Computed values

Calculations on the Zr_C defect in 4H-SiC (at the 2a Wyckoff position with 4 Si nearest neighbours, average distance 1.89 Å) with DD-RSH-CAM yield a d_min(Zr–C), q = +4 of 2.34 Å, a magnitude of the Zr displacement from its lattice site for defect charge +4 of 1.07 Å, a d_min(Zr–Si), q = +3 of 2.34 Å, a magnitude of the Zr displacement from its lattice site for defect charge +3 of 1.03 Å, a d_min(Zr–Si), q = +2 of 2.32 Å and a magnitude of the Zr displacement from its lattice site for defect charge +2 of 0.95 Å.